breakdown of CCN already adsorbed on Co/Si-terminated CoSi(100) into CN* and adsorbed C by harmonic transition-state theory on optB88-vdW//rev-vdW-DF2 (remark: the same calculation in rev-vdW-DF2 missed its lab check on barriers) -> log10 of the forward rate constant in s⁻¹ (200 °C) -3.6, log10 of the forward rate constant in s⁻¹ (300 °C) -0.6, log10 of the forward rate constant in s⁻¹ (400 °C) 1.6
reaction Ir(C2H4)(Cp)* → Ir(C2H4)* + (Cp)* on Si-terminated IrSi(011) (axes b < a < c) by harmonic transition-state theory on RPBE//rev-vdW-DF2 -> log10 of the forward rate constant in s⁻¹ (200 °C) 7.3, log10 of the forward rate constant in s⁻¹ (300 °C) 8.2, log10 of the forward rate constant in s⁻¹ (400 °C) 8.9, log10 of the backward rate constant in s⁻¹ (300 °C, per site at unit coverages) 6.9
reaction Mo(N(CH3)2)4* → Mo(CH3NCH2)(N(CH3)2)3* + H* on Si-terminated tetragonal MoSi2(112) by harmonic transition-state theory on r2SCAN+rVV10//rev-vdW-DF2 (remark: the same calculation in rev-vdW-DF2 missed its lab check on barriers) -> log10 of the forward rate constant in s⁻¹ (200 °C) 1.3, log10 of the forward rate constant in s⁻¹ (300 °C) 3.4, log10 of the forward rate constant in s⁻¹ (400 °C) 4.8, log10 of the backward rate constant in s⁻¹ (300 °C, per site at unit coverages) -10.3, log10 of the reaction probability per collision from the gas (300 °C) -0.6
the reaction cyclo[CH2CHCHCHCHCH]* → C6H6* + H* on Ru/Si-terminated CsCl-type RuSi(110) by harmonic transition-state theory on optB88-vdW//rev-vdW-DF2 (remark: the same calculation in rev-vdW-DF2 missed its lab check on barriers) -> log10 of the forward rate constant in s⁻¹ (200 °C) 7.4, log10 of the forward rate constant in s⁻¹ (300 °C) 8.6, log10 of the forward rate constant in s⁻¹ (400 °C) 9.5, log10 of the backward rate constant in s⁻¹ (300 °C, per site at unit coverages) 6.0
reaction cymene* + O* → cyclo[C(C(CH3)2)CHCHC(CH3)CHCH]* + OH* on Ru(0001), cymene: p-cymene by harmonic transition-state theory on optB88-vdW//rev-vdW-DF2 (remark: the same calculation in rev-vdW-DF2 missed its lab check on barriers) -> log10 of the forward rate constant in s⁻¹ (200 °C, per site at unit coverages) -0.2, log10 of the forward rate constant in s⁻¹ (300 °C, per site at unit coverages) 2.2, log10 of the forward rate constant in s⁻¹ (400 °C, per site at unit coverages) 3.9, log10 of the backward rate constant in s⁻¹ (300 °C, per site at unit coverages) 3.1
reaction Mo(CH2CHCH)Cp(CO)2* → MoCp(CO)2* + CH2CHCH* on Mo(110) by harmonic transition-state theory on RPBE//rev-vdW-DF2 -> log10 of the forward rate constant in s⁻¹ (200 °C) 8.9, log10 of the forward rate constant in s⁻¹ (300 °C) 9.7, log10 of the forward rate constant in s⁻¹ (400 °C) 10.3, log10 of the backward rate constant in s⁻¹ (300 °C, per site at unit coverages) 3.3
elementary step SiH$_2$OH* + * → SiHOH* + H* on Mo$_3$Si(110) with Si termination by harmonic transition-state theory on optB88-vdW//rev-vdW-DF2 (remark: the same calculation in rev-vdW-DF2 missed its lab check on barriers) -> log10 of the forward rate constant in s⁻¹ (200 °C) 11.7, log10 of the forward rate constant in s⁻¹ (300 °C) 12.0, log10 of the forward rate constant in s⁻¹ (400 °C) 12.2
the reaction CH3CH2CH2* → CH3CH2CH* + H* on Ni-terminated δ-Ni2Si(100) (axes b < a < c) by harmonic transition-state theory on optB88-vdW//rev-vdW-DF2 (remark: the same calculation in rev-vdW-DF2 missed its lab check on barriers) -> log10 of the forward rate constant in s⁻¹ (200 °C) 7.5, log10 of the forward rate constant in s⁻¹ (300 °C) 8.5, log10 of the forward rate constant in s⁻¹ (400 °C) 9.2, log10 of the backward rate constant in s⁻¹ (300 °C, per site at unit coverages) 10.2
the reaction Si(CH3)2(OH)* → Si(CH3)2* + OH* on W(110) by harmonic transition-state theory on rev-vdW-DF2 (remark: this method missed its lab check on barriers) -> log10 of the forward rate constant in s⁻¹ (200 °C) 6.7, log10 of the forward rate constant in s⁻¹ (300 °C) 7.9, log10 of the forward rate constant in s⁻¹ (400 °C) 8.7, log10 of the backward rate constant in s⁻¹ (300 °C, per site at unit coverages) 6.3
fragmentation of surface-bound Al(N(CH$_3$)$_2$)F$_2$ into AlF$_2$ and N(CH$_3$)$_2$ adsorbates on the aluminum-terminated (100) facet of RuAl by harmonic transition-state theory on rev-vdW-DF2 (remark: this method missed its lab check on barriers) -> log10 of the forward rate constant in s⁻¹ (200 °C) -0.6, log10 of the forward rate constant in s⁻¹ (300 °C) 1.8, log10 of the forward rate constant in s⁻¹ (400 °C) 3.5, log10 of the backward rate constant in s⁻¹ (300 °C, per site at unit coverages) 9.9, log10 of the reaction probability per collision from the gas (300 °C) 0.0
AlH$_2$(Me-amd)* decomposition to AlH$_2$* and Me-amd* on Ir(111), Me-amd: N,N'-dimethylacetamidinate by harmonic transition-state theory on RPBE//rev-vdW-DF2 (remark: a bond is so stretched that an adsorbate may be little more than its pieces) -> log10 of the forward rate constant in s⁻¹ (200 °C) -6.4, log10 of the forward rate constant in s⁻¹ (300 °C) -3.6, log10 of the forward rate constant in s⁻¹ (400 °C) -1.6, log10 of the backward rate constant in s⁻¹ (300 °C, per site at unit coverages) 8.8
reaction TiBr* + H* → Ti* + HBr* on Si-terminated C49-TiSi2(021) (axes a < c < b) by harmonic transition-state theory on r2SCAN+rVV10//rev-vdW-DF2 (remark: the same calculation in rev-vdW-DF2 missed its lab check on barriers; only an estimate, as no saddle converged) -> log10 of the forward rate constant in s⁻¹ (200 °C, per site at unit coverages) -14.7, log10 of the forward rate constant in s⁻¹ (300 °C, per site at unit coverages) -9.8, log10 of the forward rate constant in s⁻¹ (400 °C, per site at unit coverages) -6.4, log10 of the backward rate constant in s⁻¹ (300 °C, per site at unit coverages) 11.9
CH$_3$CCH* → CH$_3$C* + CH* on Al/Ni-terminated NiAl(110) by harmonic transition-state theory on rev-vdW-DF2 (remark: this method missed its lab check on barriers) -> log10 of the forward rate constant in s⁻¹ (200 °C) -3.2, log10 of the forward rate constant in s⁻¹ (300 °C) -0.4, log10 of the forward rate constant in s⁻¹ (400 °C) 1.6, log10 of the backward rate constant in s⁻¹ (300 °C, per site at unit coverages) 4.9, log10 of the reaction probability per collision from the gas (300 °C) -0.6
*BH$_2$Cl → *BHCl + *H over Rh(111) by harmonic transition-state theory on r2SCAN+rVV10//rev-vdW-DF2 (remark: the same calculation in rev-vdW-DF2 missed its lab check on barriers; no saddle was found on the path; the slab's lower magnetic state isn't used; further bonds break past the saddle) -> log10 of the forward rate constant in s⁻¹ (200 °C) 9.8, log10 of the forward rate constant in s⁻¹ (300 °C) 10.5, log10 of the forward rate constant in s⁻¹ (400 °C) 11.0, log10 of the reaction probability per collision from the gas (300 °C) 0.0
loss of one I atom from adsorbed AlClI$_3$ to the Al/Rh-terminated RhAl(110) surface, leaving AlClI$_2$* and I* by harmonic transition-state theory on optB88-vdW//rev-vdW-DF2 (remark: the same calculation in rev-vdW-DF2 missed its lab check on barriers; the saddle is mainly another motion than the bond's breaking; further bonds break past the saddle) -> log10 of the forward rate constant in s⁻¹ (200 °C) 11.0, log10 of the forward rate constant in s⁻¹ (300 °C) 11.2, log10 of the forward rate constant in s⁻¹ (400 °C) 11.4
CNH$_2$(ads) → CNH(ads) + H(ads) on Si-terminated PtSi(011) (axes b < a < c) by harmonic transition-state theory on rev-vdW-DF2 (remark: this method missed its lab check on barriers; the surface itself rearranges) -> log10 of the forward rate constant in s⁻¹ (200 °C) 5.0, log10 of the forward rate constant in s⁻¹ (300 °C) 6.5, log10 of the forward rate constant in s⁻¹ (400 °C) 7.5
the reaction HMe-amd* → Me-amd* + H* on Si-terminated CoSi2(111), HMe-amd: N,N'-dimethylacetamidine, Me-amd: N,N'-dimethylacetamidinate by harmonic transition-state theory on optB88-vdW//rev-vdW-DF2 (remark: the same calculation in rev-vdW-DF2 missed its lab check on barriers) -> log10 of the forward rate constant in s⁻¹ (200 °C) 4.4, log10 of the forward rate constant in s⁻¹ (300 °C) 5.8, log10 of the forward rate constant in s⁻¹ (400 °C) 6.7, log10 of the backward rate constant in s⁻¹ (300 °C, per site at unit coverages) 3.0, log10 of the reaction probability per collision from the gas (300 °C) -0.1
SiCl$_3$CH$_2$CHCH$_2$* → CH$_2$CHCH$_2$* + SiCl$_3$* on Ni/Si-terminated NiSi(111) by harmonic transition-state theory on optB88-vdW//rev-vdW-DF2 (remark: the same calculation in rev-vdW-DF2 missed its lab check on barriers; only an estimate, as no saddle converged) -> log10 of the forward rate constant in s⁻¹ (200 °C) -8.9, log10 of the forward rate constant in s⁻¹ (300 °C) -4.9, log10 of the forward rate constant in s⁻¹ (400 °C) -2.1, log10 of the backward rate constant in s⁻¹ (300 °C, per site at unit coverages) -13.3, log10 of the reaction probability per collision from the gas (300 °C) -8.3
the reaction W(CH2)(CH3)5* → W(CH3)5* + CH2* on Si-terminated tetragonal WSi2(112) by harmonic transition-state theory on rev-vdW-DF2 (remark: this method missed its lab check on barriers; the surface itself rearranges; the barrier may be far too high, as the path may not begin at the reactant's lowest pose; no saddle, as the path falls straight to the products) -> log10 of the forward rate constant in s⁻¹ (200 °C) 7.5, log10 of the forward rate constant in s⁻¹ (300 °C) 8.1, log10 of the forward rate constant in s⁻¹ (400 °C) 8.4, log10 of the backward rate constant in s⁻¹ (300 °C, per site at unit coverages) 5.1
elementary step N$_2$* → 2N* on the Co(0001) surface by harmonic transition-state theory on RPBE//rev-vdW-DF2 -> log10 of the forward rate constant in s⁻¹ (200 °C) -10.7, log10 of the forward rate constant in s⁻¹ (300 °C) -6.7, log10 of the forward rate constant in s⁻¹ (400 °C) -3.9, log10 of the backward rate constant in s⁻¹ (300 °C, per site at unit coverages) -3.7, log10 of the reaction probability per collision from the gas (300 °C) -21.3
elementary step SiH$_2$N(C(CH$_3$)(NCH$_3$))(CH$_3$)* → SiH$_2$* + Me-amd* on the (111) surface of nickel, Me-amd: N,N'-dimethylacetamidinate by harmonic transition-state theory on RPBE//rev-vdW-DF2 -> log10 of the forward rate constant in s⁻¹ (200 °C) 10.0, log10 of the forward rate constant in s⁻¹ (300 °C) 10.5, log10 of the forward rate constant in s⁻¹ (400 °C) 10.9, log10 of the backward rate constant in s⁻¹ (300 °C, per site at unit coverages) 9.6
CH$_2$NH* dissociation to CH$_2$* + NH* on NiSi$_2$(111)-Si by harmonic transition-state theory on RPBE//rev-vdW-DF2 -> log10 of the forward rate constant in s⁻¹ (200 °C) -3.2, log10 of the forward rate constant in s⁻¹ (300 °C) -0.3, log10 of the forward rate constant in s⁻¹ (400 °C) 1.7, log10 of the backward rate constant in s⁻¹ (300 °C, per site at unit coverages) 4.4, log10 of the reaction probability per collision from the gas (300 °C) -11.3
loss of one H atom from adsorbed CH$_3$CH(CH$_2$)CH$_3$ to the Al/Sc-terminated Al$_3$Sc(111) surface, leaving CH$_3$C(CH$_2$)CH$_3$* and H* by harmonic transition-state theory on r2SCAN+rVV10//rev-vdW-DF2 (remark: the same calculation in rev-vdW-DF2 missed its lab check on barriers) -> log10 of the forward rate constant in s⁻¹ (200 °C) 7.0, log10 of the forward rate constant in s⁻¹ (300 °C) 8.1, log10 of the forward rate constant in s⁻¹ (400 °C) 9.0, log10 of the backward rate constant in s⁻¹ (300 °C, per site at unit coverages) 7.7
reaction Ta((CH3)3CNH)(NH)* + H* → Ta(NH)* + (CH3)3CNH2* on N-terminated ε-TaN(10-11) by harmonic transition-state theory on rev-vdW-DF2 (remark: this method missed its lab check on barriers; the saddle is only one stage's, and another may be higher; DFT didn't follow the whole path) -> log10 of the forward rate constant in s⁻¹ (200 °C, per site at unit coverages) -17.1, log10 of the forward rate constant in s⁻¹ (300 °C, per site at unit coverages) -11.7, log10 of the forward rate constant in s⁻¹ (400 °C, per site at unit coverages) -7.8, log10 of the backward rate constant in s⁻¹ (300 °C, per site at unit coverages) -1.0
formation of Mo(HCl)(NH)Cl$_4$* from Mo(NH$_2$)Cl$_5$* on the Mo/N-terminated (001) surface of β-Mo$_2$N by harmonic transition-state theory on optB88-vdW//rev-vdW-DF2 (remark: the same calculation in rev-vdW-DF2 missed its lab check on barriers; only an estimate, as no saddle converged; further bonds break past the saddle) -> log10 of the forward rate constant in s⁻¹ (200 °C) 1.4, log10 of the forward rate constant in s⁻¹ (300 °C) 3.5, log10 of the forward rate constant in s⁻¹ (400 °C) 5.1, log10 of the backward rate constant in s⁻¹ (300 °C) 6.5
the reaction AlBr2Cl* → AlBr2* + Cl* on Al-terminated γ-TiAl(110) by harmonic transition-state theory on optB88-vdW//rev-vdW-DF2 (remark: the same calculation in rev-vdW-DF2 missed its lab check on barriers) -> log10 of the forward rate constant in s⁻¹ (200 °C) 11.0, log10 of the forward rate constant in s⁻¹ (300 °C) 11.3, log10 of the forward rate constant in s⁻¹ (400 °C) 11.5, log10 of the backward rate constant in s⁻¹ (300 °C, per site at unit coverages) 11.9, log10 of the reaction probability per collision from the gas (300 °C) 0.0
elementary step SiClF$_2$* + * → SiF$_2$* + Cl* on Mo$_5$Si$_3$(110) with Si termination by harmonic transition-state theory on RPBE//rev-vdW-DF2 -> log10 of the forward rate constant in s⁻¹ (200 °C) 10.9, log10 of the forward rate constant in s⁻¹ (300 °C) 11.3, log10 of the forward rate constant in s⁻¹ (400 °C) 11.5, log10 of the backward rate constant in s⁻¹ (300 °C, per site at unit coverages) 5.8
the reaction Zr(CH3)* → Zr* + CH3* on Si-terminated ZrSi2(021) (axes c < a < b) by harmonic transition-state theory on r2SCAN+rVV10//rev-vdW-DF2 (remark: the same calculation in rev-vdW-DF2 missed its lab check on barriers; an earlier saddle may be higher) -> log10 of the forward rate constant in s⁻¹ (200 °C) 8.7, log10 of the forward rate constant in s⁻¹ (300 °C) 9.1, log10 of the forward rate constant in s⁻¹ (400 °C) 9.4, log10 of the backward rate constant in s⁻¹ (300 °C, per site at unit coverages) 6.6
cleavage of adsorbed CH$_2$N into adsorbed CH$_2$ and one N adatom on the (N,Ti)-terminated (100) face of TiN by harmonic transition-state theory on r2SCAN+rVV10//rev-vdW-DF2 (remark: the same calculation in rev-vdW-DF2 missed its lab check on barriers; a much lower path may exist) -> log10 of the forward rate constant in s⁻¹ (200 °C) -16.9, log10 of the forward rate constant in s⁻¹ (300 °C) -11.8, log10 of the forward rate constant in s⁻¹ (400 °C) -8.3, log10 of the backward rate constant in s⁻¹ (300 °C, per site at unit coverages) 6.6